According to ωB97M-V/SMD//B3LYP-D4 with no outer waters, the SbOF3(OH)2²⁻ ion in water solution (geometry: octahedral, multiplicity: 1) has a Wiberg bond order of the Sb–F bond of 0.42, a Sb–oxo bond order (Wiberg) of 0.95 and a Sb–OH Wiberg bond index of 0.56.